rock-salt ZrN [Fm-3m], dilute Ga solute by r2SCAN → gallium heat of solution 1.76 eV, E_sol(Ga) at the solubility limit 1.92 eV, Ga-induced volume change per dopant atom -3.1 Å3
orthorhombic TiY2O5 by PBE0 → calculated electronic band gap 6.03 eV
4H(a)-tantalum diselenide, scheme: MBD-FI, parts: layers by the tool for HSE06 with many-body dispersion → exfoliation energy per unit area from dispersion-uncorrected HSE06 -2.9 meV/Å²
tetragonal Ga4Ti2Y [I4/mmm] by r2SCAN → mass per unit volume 6.22 g cm⁻³, E_hull (compound itself excluded from the hull) 24 meV per atom, crystal binding energy relative to isolated atoms 4.16 eV/atom, density of states at the Fermi energy 0.51 per eV per atom
rhombohedral NbBa3NaO6 [R-3c] by r2SCAN → mean atomic volume 16.6 Å3/atom
B2 RhMn, (110) surface by r2SCAN → work function 4.57 eV
monoclinic Fe13Ge2 [C2/m], (20-1) surface by r2SCAN → work function 3.74 eV
cubic Cs16SeF15 [Fm-3m] by r2SCAN (remark: the magnetic order is undecided) → net spin moment 0.03 μ_B/atom
rhombohedral Ga2Sr3O6 [R-3m] by HSE06 → calculated electronic band gap 4.40 eV
tetragonal Pt7TbGe2 [I4/mmm], C_i center by r2SCAN → Eb of one added C atom -1.43 eV, partial atomic volume of a single added C atom 9.7 Å3
rhombohedral TiCdBi2O6 [R3] by r2SCAN → E_f -1.89 eV/atom
triclinic Cd4Ag7KGe4S16 [P1] by r2SCAN → E_f -0.49 eV/atom
cubic In31ZrSb32 [P-43m] by r2SCAN+rVV10 → bulk modulus 46 GPa
tetragonal WTa7Ba8O16N8 [P4mm] by r2SCANh → net spin moment 0.00 μ_B/atom
cubic magnesium sulfide (MgS) [F-43m], (110) surface by the study of adsorption in HSE06+D4 (starting from r2SCAN's structures) → oxygen adsorption energy E_ads at the HSE06-D4 level 1.53 eV, sulfur adsorption energy E_ads at the HSE06-D4 level 0.60 eV, ΔE_O* − ΔE_S* at the HSE06-D4 level 0.93 eV
orthorhombic OsHf4Sr23O32 [Cmmm], (310) surface by r2SCAN (remark: may be polar) → γ_surf 1.00 J/m2
orthorhombic AuAgBa4O6 [Cmcm] by r2SCAN → mass per unit volume 7.16 g cm⁻³, E_hull (compound itself excluded from the hull) -18 meV per atom, crystal binding energy relative to isolated atoms 4.70 eV/atom
TlCu3S3 [Pm-3n] by r2SCAN → bulk modulus 75 GPa
orthorhombic Sb4Se3S3 [Pmc2_1], Zn_Sb center by the study of a defect (r2SCAN+rVV10, against HSE06's band edges) → defect formation energy at mid-gap under the most favorable growth conditions 0.77 eV
triclinic Zr15CeCa16O48 [P-1] by r2SCAN0 → mass per unit volume 4.72 g cm⁻³, E_hull (compound itself excluded from the hull) 10 meV per atom
rhombohedral HfAg2TeO6 [R3], Lu_Hf center by r2SCAN, against HSE06's band edges → energy of the defect's acceptor level (E_VBM = 0) 1.05 eV, depth of the deepest CTL from the closest band edge 1.05 eV
monoclinic Mg3SeS2 [Cc], (13-3) surface by r2SCAN+rVV10 → γ_surf 0.72 J/m2
orthorhombic CdMg2Te3 [Cmc2_1] by r2SCAN → bulk modulus 38 GPa
monoclinic aluminum selenide (Al2Se3) [Cc], (130) surface by r2SCAN → γ_surf 0.49 J/m2
Hf4N5 [I4/m] by r2SCAN → net spin moment 0.00 μ_B/atom
hexagonal Sc2SbTe [P6_3/mmc] by r2SCAN → elongation of the Wulff polyhedron 1.23, flatness of the Wulff construction 1, relative area of the most exposed facet family in the Wulff construction 49 %, ⟨γ⟩_Wulff 0.77 J/m2, 5 nm particle formation energy -1.113 eV/atom, sphericity Ψ of the equilibrium particle shape 0.94
tetragonal InBa2O3I [P4/nmm] by HSE06 → calculated direct gap Eg^dir 2.92 eV, calculated band gap in the presence of spin-orbit coupling 2.57 eV
cubic SnHg3Ca [Pm-3m], (111) surface by r2SCAN → γ_surf 0.43 J/m2
tetragonal SnHgK2Se4 [I-42m], start: r²SCAN by GW (G₀W₀@r2SCAN) → calculated electronic band gap 2.86 eV [expt.: SnHgK2Se4 (tetragonal): band gap 2.01 eV]
W5Si3 [I4/mcm] by r2SCAN → mean atomic volume 14.3 Å3/atom
cubic ScBi3O6 [Ia-3] by a fit to the RPA's screening (on r2SCAN's bands) → inverse range of the dielectric screening 1.29 Å⁻¹
LaB2O4Cl [P-1] by r2SCAN+rVV10 → shear modulus of elasticity 39 GPa, modulus of elasticity in tension 101 GPa